{"formula": "Ti5Mn3", "sg": "P4/mmm", "xc": "r2SCAN + spin-orbit coupling", "magnetic anisotropy constant [MJ/m³]": -0.10, "magnetic anisotropy energy [meV per magnetic atom]": -0.014}